Computed values

transition state of the gas-phase ligand exchange Pt(CH3)2(cod) + SiH2Cl2 → PtH(CH3)(cod) + SiHCl2CH3, singlet path, step 2 of 2; cod: 1,5-cyclooctadiene; ωB97X-D3(BJ); length of the Pt–C bond that is cleaved in the reaction: 2.32 Å; Mayer bond order (MBO) of the Pt–C bond cleaved during the reaction: 0.35; length of the Si–H bond that is cleaved in the reaction: 3.25 Å; Mayer bond order (MBO) of the Si–H bond cleaved during the reaction: 0.03; d(Pt–H) for the bond formed by the reaction: 1.57 Å; Pt-H Mayer bond order (bond formed by the reaction): 0.83
clean InSb(110), reaction PH3(g) → PH2* + H* (dissociative adsorption; PH2 goes to the In atom and H to the Sb atom) at two bonded surface atoms (bare In and bare Sb), 1.80 nm² cell; transition-state theory on ωB97M-V//r2SCAN+rVV10 (remark: r2SCAN+rVV10 missed its lab check on barriers); log10 of the reaction rate per free site in s⁻¹ from the gas at 1 Torr and 300 °C: -7.0; log10 of the reaction rate per free site in s⁻¹ from the gas at 1 Torr and 400 °C: -5.6; log10 of the reaction rate per free site in s⁻¹ from the gas at 1 Torr and 500 °C: -4.5; common logarithm of the rate constant in s⁻¹ for the adsorbed reactant to cross the barrier at 300 °C: -2.6; common logarithm of the rate constant in s⁻¹ for the adsorbed reactant to cross the barrier at 400 °C: -0.4; common logarithm of the rate constant in s⁻¹ for the adsorbed reactant to cross the barrier at 500 °C: 1.2
protolytic elimination of HF from Hf(OH)2F2 + H2O to form Hf(OH)3F in the gas phase; collision-limit rate theory on PW6B95-D3(BJ)//ωB97X-D3(BJ) (remark: the same calculation in ωB97M-V missed its lab check on rates; no saddle was found, and the real rate may be far lower); log10 of the upper-bound bimolecular rate constant in cm³/(molecule·s) at 100 °C (high-pressure limit): -16.2; log10 of the upper-bound bimolecular rate constant in cm³/(molecule·s) at 200 °C (high-pressure limit): -14.7; log10 of the upper-bound bimolecular rate constant in cm³/(molecule·s) at 300 °C (high-pressure limit): -13.6; log10 of the upper-bound bimolecular rate constant in cm³/(molecule·s) at 400 °C (high-pressure limit): -12.9
TaSi2 [P6_222], free-standing 0.43 nm thick (10-11) film, 11 atomic planes, both surfaces truncated at the Si plane 0.67 Å above the next Si plane, current in the [11-2-3] direction at 300 K; DFT-r2SCAN (remark: not checked against measurements; magnetic here, unlike the bulk, perhaps spuriously; functionals differ widely on its moments; very sensitive to the Fermi level); ballistic-limit G/W: 1.06 G₀/nm; specific ballistic conductance Gb/A: 0.192 ×10¹⁵ S/m²; ballistic conductance per unit area relative to bulk: 0.513; ratio of electrical conductivity to that of the bulk for a common constant relaxation time: 0.192; G↑/(G↑ + G↓) in the ballistic limit (↑ = majority spin): 46 %
m-HfO2(-111) + 10.7 HBr nm⁻² (added to the bare surface), recoil ejection of H3O from the surface, centre-of-mass kick of 6.125 eV on H3O away from the surface along its normal, not covalently bonded, O lying 1.57 Å below the highest atom, 1.31 nm² cell, 0 K, single run; r2SCAN molecular dynamics; H3O restoring force (t = 6.71 fs): 0.95 eV/Å; H3O restoring force (t = 13.71 fs): 0.95 eV/Å; H3O restoring force (t = 20.67 fs): 0.43 eV/Å; H3O restoring force (t = 27.59 fs): 0.60 eV/Å; H3O restoring force (t = 34.38 fs): 0.83 eV/Å; H3O restoring force (t = 42.41 fs): 0.78 eV/Å
gas-phase dissociative ionization e⁻ + BMe3(OMe2) → BMe2(OMe2)⁺ + CH3 + 2 e⁻; ωB97M-V//ωB97X-D3(BJ) (remark: not checked against measurements); thermodynamic threshold energy at 0 K: 8.37 eV
clean rhodium (111) surface, ordered monolayer of the alcohol C18H38O (R-OH → RO* + ½ H2, R = octadecyl), 5.36 molecules/nm², 1 per cell; optB88-vdW on rev-vdW-DF2 geometries (remark: not checked against measurements; noisy by about 0.05 eV); work function Φ of the uncoated substrate: 5.47 eV
Mg/Ge co-doped zinc-blende AlN (12.5% Mg and 12.5% Ge, as fractions of cation sites), fully relaxed Al36Mg6Ge6N48 supercell, one special quasi-random structure; r2SCAN+rVV10 (remark: not checked against measurements); energy relative to the wurtzite phase: 11.8 meV per formula unit
InGaZnO4, recoiling O atom, layered, Ga/Zn-ordered structure, axes b < a < c, bonded to 3 In and 1 Zn, 182-atom cell at 0 K, kicked along [-0.12 -1 0.98], 48° from pointing at a bonded neighbour, on a line that passes 0.6 Å from the Ga atom 4.5 Å ahead, one trajectory after a recoil of 15.7 eV; r2SCAN molecular dynamics (remark: may be off, as a trajectory didn't conserve energy well); PE at 2.45 fs, referenced to the perfect lattice: 0.80 eV; PE at 4.09 fs, referenced to the perfect lattice: 2.09 eV; PE at 5.76 fs, referenced to the perfect lattice: 3.79 eV; PE at 8.39 fs, referenced to the perfect lattice: 6.34 eV; PE at 12.41 fs, referenced to the perfect lattice: 7.62 eV; PE at 18.44 fs, referenced to the perfect lattice: 7.24 eV
bare W(110) surface, surface W atom (bonded to 10 W, and to N and Ta of the adsorbate; 0.2 Å above the adsorbate-free surface's top heavy atom) beside the adsorbed product of the step Ta(NMe2)5 → Ta(NMe2)4* + NMe2*, surface coverage 0.88 nm⁻²; r2SCAN ΔSCF on r2SCAN+rVV10 geometries (remark: its lab check passed, but had no case like this; the product may have lower forms); W 4f7/2 core-level binding energy (CLBE, Fermi-level reference, aligned to one measured peak): 31.20 eV; W 4f7/2 binding energy shift relative to the substrate peak: -0.19 eV; W 4f7/2 BE shift from the substrate line (initial-state part only): -0.07 eV; W 4f7/2 final-state shift vs. the substrate line: -0.12 eV
single Co adatom on the Mo(110) surface alloy with 25 at.% Sb in the outermost layer; DFT-PBEsol (remark: the same calculation in r2SCAN+rVV10 missed its lab check on metal adatoms; the adatom is metastable, as it's lower once it enters or rearranges the surface; functionals disagree on its spin; the added element's arrangement is assumed); E_ads (vs. isolated atom, negative = bound): -4.492 eV
Al3Hf [I4/mmm], free-standing 3.05 nm thick (112) film, D022 structure, 13 atomic layers; PBEsol on rescaled r2SCAN geometries; electronic density of states at the Fermi energy, N(EF): 0.363 states/(eV atom)
Ge(110), with one H on each top Ge atom, etch step (*Ge)(*GeH)2Ge• + Cl2(g) → (*Ge)(*GeH)2GeCl + Cl(g) (the dangling bond taking Cl from Cl2), 1.36 nm² cell; RPBE//r2SCAN+rVV10 (remark: not checked against measurements; other bonds change too); desorption energy of the gas-phase product: 1.39 eV
Mo-doped MgZnO2 (Pmc2₁) with 3.12% of the Mg sites replaced by Mo (6.6×10²⁰ cm⁻³), ordered alloy, periodic array of neutral dopants, at the undoped r2SCAN lattice, site symmetry 1, no spin-orbit coupling; TASK on r2SCAN geometries (remark: the same calculation in HSE06 missed its lab check; another form is close in energy, and other methods may prefer it; dopant states pin the Fermi level, so the carrier count is an estimate); height of the Fermi level above the valence band top: 4.227 eV; absorption-edge blueshift: 0.448 eV
SiHCl3(ads) → SiCl3(ads) + H(ads) on MoSi2(112) (tetragonal, Si termination, F precoverage 14.5 nm⁻²), 1.24 nm² surface supercell; optB88-vdW//rev-vdW-DF2 (remark: the same calculation in rev-vdW-DF2 missed its lab check on clean surfaces' barriers; the layer has a lower arrangement that the search missed; the surface itself rearranges; the layer rearranges into a higher form than its reference, and a lower one may exist; may include a further rebuilding of the surface); energy of the activated complex relative to the reactant in the gas phase: 1.09 eV; transition-state energy relative to that on the clean surface, both referenced to the gas phase: 1.05 eV
Si2Cl6 on a fluorinated rutile SnO2(110) slab with 4.7 terminal and 4.7 bridging F per square nanometre, coverage 0.78 per nm², reacted: split into SiCl4 (unbound) and SiF2Cl2 (with F2 from the surface, unbound), 1 Si-Si and 1 Si-Cl bonds opened and 1 Si-Cl bond formed; RPBE-D3//r2SCAN+rVV10 (remark: not checked against measurements; electrons probably enter the slab's conduction band, so it's sensitive to the cell and method; depends on the slab's thickness; other products may be lower); E_ads for reactive adsorption from the gas phase (negative if exothermic): -2.64 eV
H interstitial in 3:1:2 (In:Al:Zn) amorphous In-Al-Zn oxide, charge -1, hydroxyl configuration, O coordinated to Al at 1.78 Å and In at 2.21 Å, second-nearest O to H at 1.59 Å; DFT-r2SCAN (remark: a learned potential made the glass; this method's wavenumbers just missed their lab check); O-H stretching mode frequency (harmonic): 2697 1/cm; d(O–H): 1.017 Å; H Bader charge: 0.64 e
monoclinic Ga2O3, iron–lithium defect pair (Fe_Ga–Li_Ga), charge +1, spin 3, on the Ga site with 4 O at a mean 1.84 Å and the Ga site with 6 O at a mean 2.00 Å, about C1 symmetry, nucleus: O with 3 Ga at 1.85 to 2.01 Å, 5.79 Å from the atom with the most spin; DFT-HSE06; ¹⁷O isotropic hyperfine coupling constant: -6.63 MHz; A_dip(¹⁷O) (A∥ = A_iso + 2A_dip): -4.52 MHz; oxygen-17 quadrupole coupling constant (QCC): 2.92 MHz; η_EFG: 0.13; N↑ − N↓ in the atom's Voronoi cell: 0.153 electrons; PAW-sphere s spin population of the atom: 0.006 electrons
zinc-blende GaP [F-43m], Pd on Ga's site, net spin 3 μB at charge 0 and 2 μB at charge -1; HISS (remark: the spin is unsure; from an extrapolated curve; such barriers missed their lab check, and real ones can be far lower); hole capture barrier Eb (classical, CCD, initial charge state q = -1): 0.61 eV
Mo2C [Pbcn], F trapped at a vacancy of C, 4 Mo and 2 C around the F atom, energy to form the vacancy counted, F2 gas as the F source, removed C placed in a pure C reservoir; r2SCAN+rVV10 on rescaled r2SCAN geometries (remark: not checked against measurements); solution energy E_sol excluding zero-point energy: 0.57 eV; ZPE-corrected solution energy (ZPE from r2SCAN): 0.62 eV
orthorhombic Ta3N5, iron in an interstitial position (Fe_i); DFT-r2SCAN (remark: a lower state may be missing); local magnetic moment on the Fe atom in charge state +3, within its PAW sphere: 3.83 Bohr magnetons; local magnetic moment on the Fe atom in charge state +2, within its PAW sphere: 3.51 Bohr magnetons; local magnetic moment on the Fe atom in charge state +1, within its PAW sphere: 3.08 Bohr magnetons; local magnetic moment on the Fe atom in charge state 0, within its PAW sphere: 2.20 Bohr magnetons
the gas-phase dissociative ionization e⁻ + Ni(OH)(dmamp) → Ni(dmamp)⁺ + OH + 2 e⁻, dmamp: 1-dimethylamino-2-methyl-2-propoxo; PBE0-D3(BJ)//ωB97X-D3(BJ) (remark: not checked against measurements); thermodynamic threshold energy at 0 K: 10.34 eV
amorphous Ta2O5 surface with OH at an areal density of 4.7 nm⁻², C atom (in C5H16NSi, which has no bond to the surface; bonded to 3 H and N; C-N 1.49 Å) of reacted SiMe3(NMe2) (turned into C5H16NSi (with H from the slab, with no bond to the surface)), surface coverage 0.79 nm⁻²; r2SCAN ΔSCF on r2SCAN+rVV10 geometries (remark: not checked against measurements; one small patch, and a learned potential made the glass; the surface is metastable, as it has a lower form; other products may be lower); C 1s BE shift referenced to C attached to 3 H and one N in TMSDMA vapor: -0.12 eV; C 1s core-electron binding-energy shift excluding final-state relaxation, relative to C coordinated by 3 H and N in gas-phase SiMe₃(NMe₂): 1.01 eV; C 1s XPS shift, final-state part (ref. C bonded to 3 H and 1 N in SiMe3(NMe2) gas): -1.13 eV
AlN [P6_3mc], cleavage through a sheet of Ca on Al sites in the (10-10) plane, WZ phase, Ca coverage of the plane 1.62 nm⁻² = 1 per 4 primitive surface cells, cell charge q = 0, interlayer distance at the cut 1.79 Å, both surfaces Al–N terminated; PBEsol on rescaled r2SCAN geometries (remark: not checked against measurements); W_sep(with Ca) − W_sep(pure) per Ca atom for rigid cleavage: -2.03 eV; σ_max of the rigid traction–separation curve (estimated at the r²SCAN peak position): 38.4 GPa; relative change in peak traction compared with the pure crystal, estimated at the r2SCAN peak opening: -8.8 %